Computed values

H-terminated Si(110) (apart from the reaction site), band of the Ge-H stretch of GeH bonded to three Si (one mode per cell) at the reacting site before the step Cl* + H* → HCl(g) (at two bonded surface atoms (Si-Cl and Ge-H)), 1.3 nm² cell | r²SCAN+rVV10 (remark: not checked against measurements; this method's intensities are noisy on Si and Ge, and weak ones by twofold or more) | per-cell infrared absorption intensity for light polarized normal to the surface: 13 km/mol